[r2SCAN] Cu₄Na₂S₃ (C2/m, no. 12): electron density of states mass = 0.40 m_e, effective density of conduction states at 300 K = 6.3e+18 per cm³, distance to the next conduction band = 1.31 eV, hole mass = 0.50 m_e, hole density of states mass = 1.1 m_e, effective density of valence states at 300 K = 2.7e+19 per cm³